{"compound": "monoclinic Sr2ZnB2O6", "space_group": "C2/m, #12", "method": "DFT (PBE)", "cell parameter a [angstrom]": 9.310, "b lattice parameter [angstrom]": 5.155, "c lattice constant [angstrom]": 6.172, "ρ [g/cc]": 4.539, "avg. NN distance r_NN [angstrom]": 1.676, "mean bond length at the Zn site for 6-fold coordination [angstrom]": 2.173}
{"compound": "Hf3TaTeSe7", "system": "sheet", "method": "revPBE", "calculated band gap [eV]": 0.00}
{"compound": "Sn3Ge9Si4", "space_group": "P3m1", "method": "DFT (PBEsol)", "enthalpy of formation [eV per atom]": 0.08}
{"compound": "hexagonal ordered Hf0.25Zr0.75", "space_group": "P6_3/mmc, #194", "method": "revPBE", "remark": "doubtful: it includes the strain energy of another functional's geometry", "enthalpy of formation [eV per atom]": 0.02}
{"compound": "InGaSe2", "space_group": "P-3m1", "system": "Si substituting for Ga, under -1.2% of biaxial strain in the (0001) plane, 1 in 8", "method": "PBE+D4", "remark": "doubtful: it includes the strain energy of another functional's geometry", "substitutional energy [eV]": 1.52}
{"compound": "rhombohedral ordered KCl0.5Br0.5", "space_group": "R-3m, #166", "system": "substitutional Se impurity at the Cl site, dopant: Se, 14.3%", "method": "DFT-LDA", "cell parameter a [angstrom]": 4.452, "c lattice constant [angstrom]": 21.41, "mean dopant–neighbour distance over the 6 closest atoms [angstrom]": 3.191, "relative change in volume per atom [%]": 1.299}
{"compound": "monoclinic HfSnS3Se", "space_group": "Cm, #8", "system": "two-dimensional (2D) nanosheet, 2-layer", "method": "PBE+D3(BJ)", "remark": "doubtful", "electron affinity (EA) [eV]": 6.07}
{"compound": "orthorhombic AgCuAl6", "space_group": "Pmmm, #47", "system": "substitutional Zn impurity at the Cu site, 1 out of 4", "method": "DFT (PBE)", "cell parameter a [angstrom]": 2.864, "b lattice parameter [angstrom]": 5.728, "c lattice constant [angstrom]": 7.832, "mean dopant–neighbour distance over the 12 closest atoms [angstrom]": 2.801, "relative change in volume per atom [%]": 0.758}
{"compound": "monoclinic ordered GeS0.5Se0.5", "space_group": "P2_1/m, #11", "method": "rev-vdW-DF2", "average electron effective mass [m₀]": 0.26}
{"compound": "hexagonal WC", "space_group": "P-6m2", "method": "r2SCAN+rVV10", "N(E) within ~0.4 eV of E_F [states/eV per atom]": 0.134}
{"compound": "Al4As3Sb", "space_group": "Pmm2", "system": "neutral Sb interstitial, 32-atom cell", "method": "TPSS", "net spin magnetisation per cell [μB]": 1.001, "largest atomic spin magnetic moment [μB]": 0.189}
{"compound": "AlGa2BN4", "space_group": "Amm2", "method": "PET-MAD-S 1.6+D3(BJ) (machine-learned potential)", "highest zone-center phonon frequency of the computed cell [cm⁻¹]": 853.7}